Simulation summary

crystal & space group & system & theory & volume [Å³/atom] \\
\hline
SnNi5 & C2/m & ferromagnetically ordered & r2SCAN & 11.9 \\
NiRuTiHf & P4mm & - & TM & 15.0 \\